## tetragonal RbAcF4 in P4/mmm, tetragonal
r²SCAN results
volume: 20 Å³/atom

## Cs3Mn2H9 in P63/mmc
r2SCAN shifted to the HSE06 gap results
calculated absorption onset energy minus bandgap: 0.15 eV
direct-transition absorption onset at α = 10 × 10⁴ cm⁻¹: 2.79 eV
optical absorption coefficient for vertical transitions at a wavelength of 589 nm: 0.00 per μm
ideal solar cell efficiency for a 0.5 μm thick absorber with direct absorption only: 11.4 %

## monoclinic Na2CeVO4 in P2/m, monoclinic
r2SCAN+U shifted to the HSE06 gap results
n(589 nm) nearly ⊥ ab: 1.91
real part of the refractive index for E ∥ b at 589 nm: 3.10
n (λ = 589 nm, E at 5° to a): 3.61

## tetragonal Ca2Rh5SiB2 in P4/mbm, tetragonal
r²SCAN results
heat of formation: -0.7 eV per atom

## tetragonal C4H12Cl2CuN20 in P4nc, tetragonal
r2SCAN+rVV10 shifted to the HSE06 gap results
n_o(589 nm): 1.73
c-axis refractive index at 589 nm: 1.67

## monoclinic BaIn3Sn2 in C2/m, monoclinic
r²SCAN results
per-atom electron population of the occupied Sn(5s) states: 1.4
DOS-weighted average of E − E_F over occupied Sn 5s states: -7.38 eV
per-atom electron population of the occupied Sn(5p) states: 3.0
DOS-weighted average of E − E_F over occupied Sn 5p states: -2.68 eV

## orthorhombic Zr4AuGa3 in Pmm2, orthorhombic
r²SCAN results
density of states at the Fermi energy: 0.79 per eV per atom

## tetragonal NiIr4 in I4/m, tetragonal
r²SCAN results
density of states at the Fermi energy: 1.01 per eV per atom

## orthorhombic Ra(OH)2·3H2O in Pnma, orthorhombic
r2SCAN+rVV10 results
main component V_zz of the EFG tensor at Ra: -7.85 ×10²¹ V/m²
η_Q(Ra): 0.54

## monoclinic KIn2GaBr4 in P2/m, monoclinic
r2SCAN+rVV10 results
heat of formation: -0.9 eV per atom

## Y2Pt4Ga3Al in P-4m2
r²SCAN results
mean Bader charge on yttrium atoms: 1.85 e
mean Bader charge on platinum atoms: -1.68 e
mean Bader charge on gallium atoms: 0.39 e
mean Bader charge on aluminum atoms: 1.89 e

## triclinic Li2Ca2Si5O13 in P-1, triclinic
r2SCAN shifted to the HSE06 gap results
long-wavelength refractive index: 1.58
ion-clamped dielectric constant: 2.50
refractive index at a wavelength of 589 nm: 1.59
static electronic birefringence: 0.005
birefringence at 589 nm: 0.005
Abbe value: 76